Crystal  System  Theory  Remark  Result
cubic Y2O3  copper at the yttrium position (Cu_Y), charge +2, spin 1, on the Y site with 6 O at a mean 2.28 Å, about C1 symmetry, nucleus: O with 3 Y at 2.30 to 2.36 Å, with the most spin, mean of 2 alike  r2SCAN on HSE06 geometries  a lower, rearranged state exists  ¹⁷O nuclear quadrupole coupling e²Qq/h -14.1 MHz; site spin magnetisation (Voronoi-cell integration) 0.780 electrons
B4 ZnO  complex of silver at the zinc position and an oxygen vacancy (Ag_Zn–V_O), net magnetization 0 μB (q = +1), 1 μB (q = 0)  HISS  one charge is never the lowest (negative U)  mass-weighted atomic displacement between the relaxed +1 and 0 charge states 7.22 amu^½ Å; largest single-atom relaxation between charge states +1 and 0 0.45 Å
SiH3Cl adsorbed on the Ni/Si-terminated (111) surface of NiSi precovered with 1.3 iPr-amd per nm²  1.54 nm² cell, iPr-amd: N,N'-diisopropylacetamidinate  RPBE//rev-vdW-DF2  the same calculation in rev-vdW-DF2 missed its lab check on clean surfaces; an adsorbed state may be short-lived  adsorption energy E_ads (negative = bound) 0.15 eV
the gas-phase protolysis Pt(CH3)(NH2)2Cp + NH3 → Pt(NH2)3Cp + CH4  -  r2SCAN-D4//ωB97X-D3(BJ)  the same calculation in ωB97M-V missed its lab check on activation energies  ΔH‡ (298 K, singlet path, vs. separated reactants) 148.4 kJ mol⁻¹
rhombohedral LaAlO3  complex of hafnium at the aluminum position and hydrogen in an interstitial position (Hf_Al–H_i), charge 0, atom: Hf with 1 H at 1.88 Å and 6 O at 2.02 to 2.10 Å, part of the defect  HSE06 ΔSCF on r2SCAN geometries  such values missed their lab check, which had only other elements; the frozen core may make Hf's shifts 10 to 20% too large  ΔEB(Hf 4f) relative to Hf_Al (q = +1) -0.50 eV
amorphous oxide with a metal composition of In:Ga:Zn = 4:1:1  O atom (bonded to 1 In, 1 Ga and 2 Zn; 2.53 Å from the defect) at interstitial H (charge -1; as H on metal; nearest metals Ga at 1.6 Å, Zn at 1.8 Å, In at 2.5 Å, Zn at 2.7 Å and Ga at 3.1 Å)  LAK on r2SCAN geometries  such values missed their lab check; a learned potential made the glass; usually not the lowest form at this charge; includes a lasting rearrangement of the glass  C_Q (e²qQ/h) of ¹⁷O -3.36 MHz
amorphous gallium-zinc oxide (1:2 Ga:Zn)  Zn atom (bonded to 4 O; to 5 O without the defect; 3.68 Å from the defect) at an O vacancy holding one H (charge -1; as H on metal; the missing O was bonded to 1 Ga and 3 Zn; nearest metals Ga at 1.8 Å, Zn at 2.1 Å, Zn at 2.2 Å, Zn at 2.8 Å and Zn at 3.2 Å)  r2SCAN meta-GGA  such values missed their lab check; a learned potential made the glass; metals trap two of the electrons, and in HSE06 such forms are almost never as stable as charge +1  ⁶⁷Zn NQCC (C_Q) -13.9 MHz; η (EFG) 0.36
SiO2 on Si(110)  interstitial H (charge -1; 2.6 Å into the Si from the interface; nearest its centre are H at 0.0 Å, Si at 1.7 Å and Si at 2.4 Å) in a stack  PBEsol on HSE06 geometries  atoms' shifts narrowly missed their lab check; one small model of the interface  initial-state contribution to the defect-induced Si 2p binding-energy shift of an atom 2.8 Å from the defect's center -0.32 eV; initial-state contribution to the defect-induced Si 2p binding-energy shift of an atom 2.9 Å from the defect's center -0.30 eV; initial-state contribution to the defect-induced Si 2p binding-energy shift of an atom 3.0 Å from the defect's center -0.31 eV; initial-state contribution to the defect-induced O 1s binding-energy shift of an atom 3.4 Å from the defect's center -0.90 eV; initial-state contribution to the defect-induced O 1s binding-energy shift of an atom 3.9 Å from the defect's center -0.36 eV; initial-state contribution to the defect-induced O 1s binding-energy shift of an atom 4.0 Å from the defect's center -0.37 eV